{"formula": "Al6P4SbAs", "sg": "C222", "xc": "DFT (r2SCAN)", "calculated direct band gap [eV]": 1.501}
{"formula": "Mg2CdZnTe4", "sg": "Cm, No. 8", "case": "uniaxially strained by -1% along [001]", "xc": "TPSSh", "calculated direct band gap [eV]": 2.217}
{"formula": "AgCdPS4", "sg": "I-4", "case": "on the lattice of NaCdPS4", "xc": "hybrid DFT (HSE06)", "calculated direct band gap [eV]": 3.248}
{"formula": "Ba2UZnO6", "sg": "Fm-3m", "case": "+3% biaxial strain in the (001) plane", "xc": "hybrid DFT (HSE06)", "calculated direct band gap [eV]": 3.558}
{"formula": "lead(IV) fluoride", "sg": "I-43m, No. 217", "xc": "HSE06+D3", "remark": "doubtful: two programs disagree under rev-vdW-DF2", "calculated direct band gap [eV]": 2.583}
{"formula": "InAl3PSb3", "sg": "Pmm2, No. 25", "xc": "hybrid DFT (HSE06)", "calculated direct band gap [eV]": 1.104}
{"formula": "Ga4B3As7", "sg": "R3m", "case": "+2% biaxial strain in the (0001) plane", "xc": "GW (G₀W₀@r2SCAN)", "calculated direct band gap [eV]": 0.779}
{"formula": "AlGaV2O8", "sg": "Cm, No. 8", "xc": "TASK", "calculated direct band gap [eV]": 2.900}
{"formula": "CuInC4N4", "sg": "P-43m", "xc": "DFT (r2SCAN)", "calculated direct band gap [eV]": 3.444}
{"formula": "MgCdHgSe3", "sg": "C2221, No. 20", "xc": "DFT (r2SCAN)", "calculated direct band gap [eV]": 1.041}
{"formula": "elemental fluorine", "sg": "Fmmm, No. 69", "xc": "r2SCAN0", "calculated direct band gap [eV]": 7.375}
{"formula": "Cu2AlGaSSe3", "sg": "P1, No. 1", "xc": "hybrid DFT (HSE06)", "calculated direct band gap [eV]": 1.988}
{"formula": "C5H3BrN2Se2", "sg": "P1, No. 1", "case": "4 GPa", "xc": "DSH", "calculated direct band gap [eV]": 3.808}
{"formula": "PtSnSe3", "sg": "C2/m, No. 12", "case": "shear strain of +3.6% between the [100] and [010] directions", "xc": "MS0", "calculated direct band gap [eV]": 1.049}
{"formula": "ordered Mg0.5Cd0.5Se", "sg": "P-4m2, No. 115", "xc": "hybrid DFT (HSE06)", "calculated direct band gap [eV]": 2.435, "Hill-averaged shear modulus G_H [GPa]": 16.88, "Young's modulus (Voigt–Reuss–Hill average) [GPa]": 45.46, "C11 [GPa]": 77.64, "C12 [GPa]": 28.94, "C13 [GPa]": 42.78}
{"formula": "C11H15AgCl2N2O2", "sg": "P1, No. 1", "xc": "evGW0@r2SCAN", "calculated direct band gap [eV]": 3.086}